DFT results

a thermal average over PBEsol's bands (fitted to HSE06's) predicts that BaBi2O6 [P-31m] has an electron conductivity mass m*_c from the HSE06 band structure of 0.483 m_0.

DFT-HSE06 predicts that rhombohedral GeMg₂O₆Ti [R3] has a calculated band gap of 5.03 eV.